Formula; Space group; System; Functional; Average DOS within approximately ±0.2 eV of the Fermi level [states/eV per atom]; Direction-averaged in-plane stress σip (positive for tension) [GPa]
Pt₂SnSi; No. 31; (001) biaxial strain, ε = -2%; r²SCAN; 0.253; -5.148